According to PBEsol + harmonic transition-state theory on rescaled r²SCAN geometries and vibrations, F_i migration in Re [P63/mmc, hexagonal] (in the (001) plane, where transport is slowest) (remark: not checked against measurements; most of the impurity would be trapped at vacancies, so a measured diffusivity would be lower; reaching this path from the most stable site may cost more) has a log10 of the diffusion coefficient in m²/s at 100 °C of -26.7, a log10 of the diffusion coefficient in m²/s at 400 °C of -17.6, a log10 of the diffusion coefficient in m²/s at 800 °C of -13.3, an Arrhenius activation energy Ea of diffusion at 400 °C of 1.52 eV and a common logarithm of the diffusion frequency factor D₀ in m²/s at 400 °C of -6.2.